| formula | case | method | remark | ¹⁷O NMR quadrupolar coupling parameter C_Q [MHz] |
|---|---|---|---|---|
| amorphous indium gallium oxide with an atomic In:Ga ratio of 1:1 | O atom (bonded to 2 In and 1 Ga at 1.83 to 2.24 Å), quenched structure 5, no defects | LAK on r²SCAN geometries | such values missed their lab check; a learned potential made the glass | 4.91 |